Relaxed structures from a DFT study of Si2Cl6 adsorbed on Si-terminated Mo3Si(110) precovered with 3.0 PF3 per nm²

They can include metastable forms and reference structures, such as a clean host or a free molecule. Learned potentials proposed many of the starting structures, and made any amorphous part.

A slab (Cl6F12Mo48P4Si26), relaxed in rev-vdW-DF2 with the first 32 atoms held:
96
Lattice="11.9807 0 0 -3.9936 11.2955 0 0 0 27.5" pbc="T T F"
Si 5.99 0 6
Si 9.984 1.412 6
Si 1.997 2.824 6
Si 5.99 4.236 6
Si -1.997 5.648 6
Si 1.997 7.06 6
Si 5.99 8.472 6
Si -1.997 9.884 6
Mo 0.499 0.706 6.865
Mo 3.494 0.706 6.865
Mo -0.499 3.53 6.865
Mo 8.486 3.53 6.865
Mo 4.493 6.354 6.865
Mo 7.488 6.354 6.865
Mo 0.499 9.178 6.865
Mo 3.494 9.178 6.865
Mo 7.987 0.706 7.729
Mo 5.99 2.118 7.729
Mo 3.994 3.53 7.729
Mo 1.997 4.942 7.729
Mo 0 6.354 7.729
Mo -1.997 7.766 7.729
Mo 7.987 9.178 7.729
Mo 5.99 10.589 7.729
Mo 1.498 2.118 8.594
Mo 10.483 2.118 8.594
Mo 6.489 4.942 8.594
Mo 9.485 4.942 8.594
Mo 2.496 7.766 8.594
Mo 5.491 7.766 8.594
Mo -1.498 10.589 8.594
Mo 1.498 10.589 8.594
Si 0.009 0 9.433
Si 3.988 1.401 9.444
Si 7.982 2.83 9.441
Si -0.003 4.23 9.435
Si 3.988 5.654 9.444
Si 7.982 7.051 9.441
Si 0.008 8.469 9.444
Si 3.988 9.88 9.434
Mo 9.415 0.621 10.303
Mo 6.519 0.816 10.327
Mo 5.409 3.468 10.306
Mo 2.58 3.577 10.311
Mo 1.443 6.275 10.317
Mo -1.478 6.446 10.312
Mo -2.521 9.072 10.306
Mo 6.581 9.242 10.319
Mo -0.001 2.106 11.136
Mo 9.972 3.523 11.142
Mo 5.983 6.351 11.146
Mo 4.01 7.785 11.146
Mo 2.01 9.199 11.148
Mo 1.99 0.683 11.158
Mo 7.97 4.931 11.162
Mo -0.002 10.579 11.15
Mo 0.412 4.819 12.028
Mo 7.555 2.217 12.137
Mo 4.458 10.54 12.123
Mo 7.555 10.672 12.085
Mo 4.383 1.967 12.248
Mo 8.382 7.614 12.246
Mo 3.563 5.075 12.262
Mo -0.395 7.88 12.26
Si 9.956 1.343 12.643
Si 5.903 4.14 12.646
Si 1.964 7.013 12.642
Si 6.06 0.061 12.674
Si 2.027 2.919 12.656
Si -1.916 5.709 12.661
Si 6.021 8.557 12.674
Si -2.072 9.774 12.657
P 4.09 1.527 14.582
P 3.654 5.402 14.625
P 8.059 7.249 14.587
P -0.113 8.069 14.624
F 3.494 0.108 14.957
Cl 7.962 2.809 15.001
F 6.915 6.228 14.989
F 4.073 6.842 15.142
F 1.116 8.929 15.143
Cl 0.151 0.239 15.407
F 3.085 2.357 15.495
F 4.665 4.592 15.543
F 2.386 5.213 15.546
F 9.169 6.587 15.514
F 0.116 6.803 15.539
F -1.201 8.764 15.547
F 5.282 1.51 15.626
F 7.662 8.408 15.588
Cl -0.429 3.538 15.722
Cl 4.246 10.782 15.747
Si 8.759 1.388 16.313
Si 11.102 1.68 16.449
Cl 7.928 1.794 18.134
Cl -0.318 1.548 18.411

A slab (Cl6F12Mo48P4Si26), relaxed in rev-vdW-DF2 with the first 32 atoms held:
96
Lattice="11.9807 0 0 -3.9936 11.2955 0 0 0 27.5" pbc="T T F"
Si 5.99 0 6
Si 9.984 1.412 6
Si 1.997 2.824 6
Si 5.99 4.236 6
Si -1.997 5.648 6
Si 1.997 7.06 6
Si 5.99 8.472 6
Si -1.997 9.884 6
Mo 0.499 0.706 6.865
Mo 3.494 0.706 6.865
Mo -0.499 3.53 6.865
Mo 8.486 3.53 6.865
Mo 4.493 6.354 6.865
Mo 7.488 6.354 6.865
Mo 0.499 9.178 6.865
Mo 3.494 9.178 6.865
Mo 7.987 0.706 7.729
Mo 5.99 2.118 7.729
Mo 3.994 3.53 7.729
Mo 1.997 4.942 7.729
Mo 0 6.354 7.729
Mo -1.997 7.766 7.729
Mo 7.987 9.178 7.729
Mo 5.99 10.589 7.729
Mo 1.498 2.118 8.594
Mo 10.483 2.118 8.594
Mo 6.489 4.942 8.594
Mo 9.485 4.942 8.594
Mo 2.496 7.766 8.594
Mo 5.491 7.766 8.594
Mo -1.498 10.589 8.594
Mo 1.498 10.589 8.594
Si 0.006 0.011 9.428
Si 3.995 1.413 9.447
Si 7.992 2.831 9.422
Si 0.003 4.238 9.447
Si 3.999 5.656 9.421
Si 7.99 7.064 9.445
Si 0.009 8.483 9.427
Si 3.995 9.888 9.448
Mo 9.425 0.625 10.312
Mo 6.54 0.776 10.327
Mo 5.428 3.443 10.307
Mo 2.545 3.602 10.324
Mo 1.441 6.269 10.313
Mo -1.443 6.427 10.315
Mo -2.553 9.098 10.303
Mo 6.543 9.252 10.32
Mo 9.993 3.526 11.149
Mo 7.988 4.947 11.14
Mo 5.993 6.357 11.14
Mo 3.986 7.774 11.148
Mo 2.006 0.709 11.156
Mo -0.001 2.122 11.154
Mo 1.999 9.181 11.153
Mo -0.003 10.601 11.158
Mo 7.569 2.231 12.031
Mo 3.571 5.058 12.03
Mo -0.425 7.872 12.035
Mo 7.565 10.697 12.043
Mo 4.433 2.046 12.313
Mo 0.428 4.837 12.294
Mo 8.409 7.656 12.278
Mo 4.412 10.486 12.286
Si 5.957 4.187 12.641
Si 6.019 0.065 12.692
Si 9.928 1.336 12.673
Si 2.037 2.876 12.687
Si -1.955 5.702 12.659
Si 1.945 6.989 12.67
Si 6.029 8.532 12.665
Si -2.055 9.802 12.66
P 4.595 2.374 14.653
P 0.388 4.899 14.673
P 8.31 7.534 14.653
P 4.392 10.442 14.662
F 4.201 3.751 15.325
F 7.161 6.637 15.271
F 3.454 9.359 15.336
Cl 0.595 0.749 15.365
F 5.966 2.197 15.416
F -0.698 4.002 15.396
F 7.934 0.389 15.522
F 1.628 4.442 15.538
F 0.123 6.244 15.455
F 9.493 6.936 15.516
F 8.089 8.819 15.548
F 5.698 10.128 15.494
F 3.729 1.45 15.613
Cl -0.316 9.59 15.632
Si 1.14 0.383 17.322
Si -1.019 10.172 17.48
Cl 1.64 2.166 18.191
Cl 7.521 10.883 18.304
Cl -1.617 8.5 18.495
Cl 0.514 11.069 18.496

A slab (Cl6F12Mo48P4Si26), relaxed in rev-vdW-DF2 with the first 32 atoms held:
96
Lattice="11.9807 0 0 -3.9936 11.2955 0 0 0 27.5" pbc="T T F"
Si 5.99 0 6
Si 9.984 1.412 6
Si 1.997 2.824 6
Si 5.99 4.236 6
Si -1.997 5.648 6
Si 1.997 7.06 6
Si 5.99 8.472 6
Si -1.997 9.884 6
Mo 0.499 0.706 6.865
Mo 3.494 0.706 6.865
Mo -0.499 3.53 6.865
Mo 8.486 3.53 6.865
Mo 4.493 6.354 6.865
Mo 7.488 6.354 6.865
Mo 0.499 9.178 6.865
Mo 3.494 9.178 6.865
Mo 7.987 0.706 7.729
Mo 5.99 2.118 7.729
Mo 3.994 3.53 7.729
Mo 1.997 4.942 7.729
Mo 0 6.354 7.729
Mo -1.997 7.766 7.729
Mo 7.987 9.178 7.729
Mo 5.99 10.589 7.729
Mo 1.498 2.118 8.594
Mo 10.483 2.118 8.594
Mo 6.489 4.942 8.594
Mo 9.485 4.942 8.594
Mo 2.496 7.766 8.594
Mo 5.491 7.766 8.594
Mo -1.498 10.589 8.594
Mo 1.498 10.589 8.594
Si 11.977 0.002 9.446
Si 3.984 1.399 9.422
Si 7.988 2.821 9.444
Si -0.014 4.232 9.426
Si 3.998 5.644 9.438
Si 7.985 7.051 9.444
Si -0.004 8.472 9.448
Si 3.992 9.873 9.43
Mo 9.435 0.625 10.318
Mo 6.545 0.785 10.304
Mo 5.438 3.451 10.316
Mo 2.556 3.616 10.307
Mo 1.453 6.262 10.303
Mo -1.47 6.465 10.336
Mo -2.574 9.117 10.312
Mo 6.579 9.226 10.313
Mo 0.006 2.128 11.14
Mo 9.978 3.538 11.149
Mo 7.979 4.93 11.149
Mo 3.998 7.753 11.143
Mo 1.988 9.17 11.147
Mo 1.993 0.709 11.15
Mo 5.982 6.339 11.154
Mo -0.007 10.577 11.158
Mo 4.412 2.003 12.022
Mo 0.428 4.849 12.046
Mo 4.408 10.477 12.031
Mo -0.426 7.848 12.165
Mo 7.555 2.22 12.286
Mo 3.569 5.029 12.291
Mo 8.374 7.613 12.258
Mo 7.567 10.729 12.26
Si 1.974 6.986 12.642
Si -2.066 9.783 12.648
Si 6.044 0.077 12.656
Si 9.932 1.366 12.658
Si 2.043 2.897 12.663
Si 5.943 4.166 12.675
Si -1.933 5.697 12.688
Si 6.019 8.575 12.657
P 7.989 7.144 14.581
P 7.734 11.048 14.621
P 7.627 2.216 14.657
P 3.437 4.996 14.66
F 7.277 5.765 14.909
F 0.249 1.173 15.114
Cl -0.138 7.972 15.086
F 8.649 3.212 15.344
F 2.068 5.262 15.418
F 8.022 0.921 15.473
F 6.365 2.59 15.534
F 3.846 3.72 15.499
F 4.309 6.054 15.454
F 7.033 8.033 15.49
F -3.236 10.204 15.517
F 6.49 10.914 15.583
F 9.145 7.005 15.654
Cl 2.923 9.175 15.737
Cl 0.254 11.247 15.78
Si 0.94 9.363 16.196
Si 0.503 8.813 18.425
Cl -1.515 8.941 18.716
Cl 1.147 6.903 18.759
Cl 1.482 10.12 19.655

A slab (Cl6F12Mo48P4Si26), relaxed in rev-vdW-DF2 with the first 32 atoms held:
96
Lattice="11.9807 0 0 -3.9936 11.2955 0 0 0 27.5" pbc="T T F"
Si 5.99 0 6
Si 9.984 1.412 6
Si 1.997 2.824 6
Si 5.99 4.236 6
Si -1.997 5.648 6
Si 1.997 7.06 6
Si 5.99 8.472 6
Si -1.997 9.884 6
Mo 0.499 0.706 6.865
Mo 3.494 0.706 6.865
Mo -0.499 3.53 6.865
Mo 8.486 3.53 6.865
Mo 4.493 6.354 6.865
Mo 7.488 6.354 6.865
Mo 0.499 9.178 6.865
Mo 3.494 9.178 6.865
Mo 7.987 0.706 7.729
Mo 5.99 2.118 7.729
Mo 3.994 3.53 7.729
Mo 1.997 4.942 7.729
Mo 0 6.354 7.729
Mo -1.997 7.766 7.729
Mo 7.987 9.178 7.729
Mo 5.99 10.589 7.729
Mo 1.498 2.118 8.594
Mo 10.483 2.118 8.594
Mo 6.489 4.942 8.594
Mo 9.485 4.942 8.594
Mo 2.496 7.766 8.594
Mo 5.491 7.766 8.594
Mo -1.498 10.589 8.594
Mo 1.498 10.589 8.594
Si 0.01 0.006 9.43
Si 3.994 1.405 9.448
Si 7.987 2.833 9.428
Si 0.001 4.226 9.428
Si 3.993 5.655 9.448
Si 7.977 7.053 9.43
Si 0.007 8.466 9.434
Si 3.986 9.889 9.434
Mo 9.422 0.622 10.308
Mo 6.537 0.789 10.326
Mo 5.406 3.477 10.309
Mo 2.581 3.582 10.309
Mo 1.45 6.27 10.326
Mo -1.435 6.438 10.309
Mo -2.53 9.073 10.316
Mo 6.524 9.282 10.315
Mo 0.005 2.109 11.147
Mo 9.984 3.53 11.135
Mo 7.982 4.95 11.147
Mo 4 7.787 11.146
Mo -0.006 10.568 11.146
Mo 1.999 0.688 11.16
Mo 5.989 6.371 11.16
Mo 1.997 9.177 11.154
Mo 7.571 2.239 12.033
Mo 0.416 4.82 12.032
Mo 8.416 7.685 12.069
Mo 7.559 10.67 12.069
Mo 4.415 1.975 12.264
Mo 3.572 5.084 12.264
Mo -0.429 7.853 12.297
Mo 4.423 10.502 12.296
Si 6.04 0.042 12.671
Si 9.94 1.34 12.655
Si 2.057 2.922 12.656
Si 5.93 4.137 12.655
Si -1.953 5.718 12.655
Si 1.948 7.017 12.671
Si 6.037 8.541 12.685
Si -2.043 9.814 12.685
P 4.248 1.601 14.619
P 3.741 5.457 14.62
P -0.494 7.749 14.669
P 4.486 10.599 14.669
F 3.751 0.167 15.074
F 4.235 6.892 15.075
F 8.146 0.642 15.447
Cl -0.223 2.89 15.396
Cl 8.233 4.106 15.377
F -0.158 6.408 15.443
F 3.231 2.41 15.532
F 4.761 4.649 15.53
F -1.819 8.085 15.468
F 0.48 8.697 15.474
F 3.508 9.651 15.47
F 5.809 10.257 15.467
F 5.494 1.716 15.581
F 2.496 5.338 15.583
Si -0.941 2.962 17.324
Si 8.932 4.029 17.313
Cl 10.858 1.048 18.021
Cl 9.11 5.943 18.012
Cl 7.599 2.989 18.461
Cl 0.38 4.003 18.485

A slab (Cl6F12Mo48P4Si26), relaxed in rev-vdW-DF2 with the first 32 atoms held:
96
Lattice="11.9807 0 0 -3.9936 11.2955 0 0 0 27.5" pbc="T T F"
Si 5.99 0 6
Si 9.984 1.412 6
Si 1.997 2.824 6
Si 5.99 4.236 6
Si -1.997 5.648 6
Si 1.997 7.06 6
Si 5.99 8.472 6
Si -1.997 9.884 6
Mo 0.499 0.706 6.865
Mo 3.494 0.706 6.865
Mo -0.499 3.53 6.865
Mo 8.486 3.53 6.865
Mo 4.493 6.354 6.865
Mo 7.488 6.354 6.865
Mo 0.499 9.178 6.865
Mo 3.494 9.178 6.865
Mo 7.987 0.706 7.729
Mo 5.99 2.118 7.729
Mo 3.994 3.53 7.729
Mo 1.997 4.942 7.729
Mo 0 6.354 7.729
Mo -1.997 7.766 7.729
Mo 7.987 9.178 7.729
Mo 5.99 10.589 7.729
Mo 1.498 2.118 8.594
Mo 10.483 2.118 8.594
Mo 6.489 4.942 8.594
Mo 9.485 4.942 8.594
Mo 2.496 7.766 8.594
Mo 5.491 7.766 8.594
Mo -1.498 10.589 8.594
Mo 1.498 10.589 8.594
Si 0.007 0.005 9.443
Si 3.997 1.412 9.444
Si 7.997 2.829 9.431
Si 0.005 4.233 9.438
Si 4.003 5.661 9.422
Si 7.986 7.063 9.448
Si -0.001 8.486 9.426
Si 3.991 9.886 9.446
Mo 9.469 0.606 10.313
Mo 6.55 0.779 10.318
Mo 5.435 3.451 10.304
Mo 2.553 3.606 10.316
Mo 1.437 6.268 10.307
Mo -1.425 6.425 10.303
Mo -2.591 9.114 10.335
Mo 6.52 9.271 10.312
Mo 2.005 0.717 11.149
Mo 9.998 3.53 11.143
Mo 7.992 4.952 11.146
Mo 1.99 9.169 11.14
Mo -0.01 10.592 11.149
Mo 0.012 2.13 11.154
Mo 6 6.364 11.158
Mo 3.99 7.768 11.151
Mo 7.566 2.235 12.032
Mo 3.576 5.056 12.022
Mo -0.436 7.862 12.047
Mo 8.435 7.67 12.161
Mo 4.419 2.02 12.286
Mo 0.443 4.842 12.29
Mo 4.388 10.468 12.259
Mo 7.595 10.745 12.258
Si -1.934 5.694 12.642
Si 6.064 8.57 12.649
Si 6.017 0.065 12.658
Si 9.896 1.349 12.657
Si 2.047 2.89 12.675
Si 5.935 4.16 12.657
Si 1.943 6.991 12.662
Si -2.022 9.806 12.688
P 4.138 10.202 14.621
P 7.907 11.258 14.582
P 4.444 1.947 14.657
P 0.439 4.976 14.659
F 0.985 1.089 14.914
Cl 8.414 7.333 15.105
F 2.962 9.26 15.111
F 3.851 0.647 15.339
F -0.272 6.174 15.419
F 10.744 0.566 15.491
F 5.796 2.011 15.476
F 3.665 3.006 15.536
F -0.258 3.798 15.456
F 1.782 5.023 15.493
F 5.267 9.524 15.517
F 7.848 0.124 15.584
Cl 8.347 4.024 15.674
F -3.562 10.208 15.651
Cl 5.496 5.828 15.839
Si 7.511 5.814 16.201
Si 7.957 6.332 18.435
Cl -1.998 6.325 18.705
Cl 7.196 8.189 18.82
Cl 7.077 4.939 19.645

A slab (Cl6F12Mo48P4Si26), relaxed in rev-vdW-DF2 with the first 32 atoms held:
96
Lattice="11.9807 0 0 -3.9936 11.2955 0 0 0 27.5" pbc="T T F"
Si 5.99 0 6
Si 9.984 1.412 6
Si 1.997 2.824 6
Si 5.99 4.236 6
Si -1.997 5.648 6
Si 1.997 7.06 6
Si 5.99 8.472 6
Si -1.997 9.884 6
Mo 0.499 0.706 6.865
Mo 3.494 0.706 6.865
Mo -0.499 3.53 6.865
Mo 8.486 3.53 6.865
Mo 4.493 6.354 6.865
Mo 7.488 6.354 6.865
Mo 0.499 9.178 6.865
Mo 3.494 9.178 6.865
Mo 7.987 0.706 7.729
Mo 5.99 2.118 7.729
Mo 3.994 3.53 7.729
Mo 1.997 4.942 7.729
Mo 0 6.354 7.729
Mo -1.997 7.766 7.729
Mo 7.987 9.178 7.729
Mo 5.99 10.589 7.729
Mo 1.498 2.118 8.594
Mo 10.483 2.118 8.594
Mo 6.489 4.942 8.594
Mo 9.485 4.942 8.594
Mo 2.496 7.766 8.594
Mo 5.491 7.766 8.594
Mo -1.498 10.589 8.594
Mo 1.498 10.589 8.594
Si 0.008 0.011 9.427
Si 3.994 1.415 9.446
Si 7.994 2.833 9.424
Si 0.002 4.238 9.447
Si 3.999 5.655 9.422
Si 7.991 7.064 9.446
Si 0.007 8.48 9.424
Si 3.996 9.888 9.446
Mo 9.427 0.626 10.311
Mo 6.541 0.779 10.319
Mo 5.43 3.445 10.309
Mo 2.546 3.601 10.324
Mo 1.439 6.268 10.312
Mo -1.446 6.427 10.322
Mo -2.553 9.098 10.311
Mo 6.542 9.253 10.32
Mo 7.987 4.946 11.145
Mo 5.997 6.354 11.143
Mo 3.991 7.77 11.144
Mo 2.001 9.175 11.148
Mo 2.005 0.71 11.154
Mo 0.001 2.126 11.155
Mo 9.993 3.529 11.152
Mo -0.003 10.598 11.152
Mo 7.567 2.228 12.032
Mo 3.572 5.051 12.035
Mo -0.419 7.878 12.033
Mo 7.566 10.7 12.04
Mo 4.434 2.026 12.299
Mo 0.43 4.843 12.295
Mo 8.414 7.662 12.284
Mo 4.414 10.48 12.277
Si 6.027 0.053 12.67
Si 9.926 1.338 12.672
Si 2.042 2.878 12.691
Si 5.946 4.178 12.655
Si -1.957 5.703 12.674
Si 1.952 6.988 12.665
Si 6.032 8.526 12.665
Si -2.047 9.808 12.673
P 4.425 10.392 14.65
P 4.648 2.144 14.659
P 0.429 4.978 14.667
P 8.383 7.628 14.659
F 6.067 2.249 15.349
F 7.596 6.43 15.33
F 3.937 9.043 15.321
Cl 0.669 0.87 15.397
F -0.574 4.035 15.45
F 0.078 6.326 15.411
F 7.554 0.071 15.542
F 4.09 0.933 15.514
F 3.98 3.31 15.485
F 1.719 4.654 15.514
F -2.276 7.521 15.512
F 7.737 8.797 15.502
F 5.769 10.572 15.453
Si 1.017 0.682 17.423
Cl 9.634 1.863 17.748
Cl -1.856 10.298 17.747
Cl 2.028 2.34 18.064
Si 10.968 0.563 18.599
Cl 6.225 9.955 18.581
Cl 11.318 1.115 20.54
